Computed values

LDA predicts that a neutral boron-on-mercury antisite (BHg) in B2 Hg1 O6 Sn1 [R$\bar{3}$] (40-site supercell) has a calculated widest gap in the density of states around E$_{F}$ of 1.703 eV and a calculated highest occupied to lowest unoccupied eigenvalue gap of 0.000 eV.

PBEsol gives Al2 Ni2 Zn1 [P$\bar{3}$m1] a lowest Γ-point phonon frequency excluding acoustic modes (imaginary reported as negative) of 134.5 1/cm.

AM05 predicts that a neutral vacant titanium site (VTi) in Au2 Sn1 Ti1 [P4/mmm] (32-site supercell) has a density of states within about 0.4 eV of the Fermi energy of 0.695 states/eV per atom.

PBEsol predicts that tungsten substituting for molybdenum (WMo) in Hf2 Mo1 O6 [P$\bar{1}$] (site fraction 1/4) (remark: doubtful: the moment doesn't fit the electron count, so bands are partly filled on this k-mesh) has a total spin magnetic moment of the cell of 7.778 Bohr magnetons and a largest local spin magnetic moment μ$_{spin}$ of 1.361 Bohr magnetons.